Crystal  Symmetry  Functional  Result  observed
mu-phase Ta7Ni6  -  r2SCAN  density 14.51 g/cm³; cohesive energy 6.70 eV/atom; states at Fermi level 0.955 per eV per atom  -
BaY2Zr6N9  C2/m, no. 12  r2SCAN  density 6.82 g/cm³; energy above competing phases 99 meV/atom; cohesive energy 6.63 eV/atom; states at Fermi level 0.26 per eV per atom  -
CdSnS2  Pnma, no. 62  r2SCAN  density 4.80 g/cm³; energy above competing phases 35 meV/atom; cohesive energy 3.17 eV/atom  -
Ac2MgSiN4  P21/m  r2SCAN+rVV10  density 7.90 g/cm³; energy above competing phases -6 meV/atom; cohesive energy 5.62 eV/atom  -
SmYGe2  P21/m  r2SCAN  density 6.82 g/cm³; energy above competing phases 1 meV/atom; states at Fermi level 0.48 per eV per atom  -
Li4Ca4Si2S5  R-3m, no. 166  r2SCAN  density 2.29 g/cm³; energy above competing phases 18 meV/atom; cohesive energy 4.24 eV/atom; states at Fermi level 0.07 per eV per atom  -
Ni2FeTl  P4/nmm, no. 129  r2SCAN  density 10.02 g/cm³; energy above competing phases 239 meV/atom; cohesive energy 3.87 eV/atom; states at Fermi level 0.70 per eV per atom  -
ScSb  P63/mmc  r2SCAN+rVV10  density 5.39 g/cm³; cohesive energy 4.63 eV/atom; states at Fermi level 0.173 per eV per atom  ScSb (Fm-3m): cohesive energy 774 kJ/mol (heats of formation)
Ru5Rh7  R-3m, no. 166  r2SCAN  density 12.43 g/cm³; energy above competing phases 21 meV/atom; cohesive energy 5.78 eV/atom; states at Fermi level 1.09 per eV per atom  -
Fe2Au  I4/mmm, no. 139  r2SCAN  density 12.29 g/cm³; energy above competing phases 46 meV/atom; cohesive energy 4.20 eV/atom; states at Fermi level 0.50 per eV per atom  -
Ba4PdPt3Si4  R3, no. 146  r2SCAN  density 7.52 g/cm³; energy above competing phases -1 meV/atom; cohesive energy 5.01 eV/atom; states at Fermi level 0.21 per eV per atom  -
MgV2O4  I41/a, no. 88  r2SCAN+U  density 4.22 g/cm³; energy above competing phases -32 meV/atom  MgV2O4 (magnesiocoulsonite, Fd-3m): density 4.31 g/cm³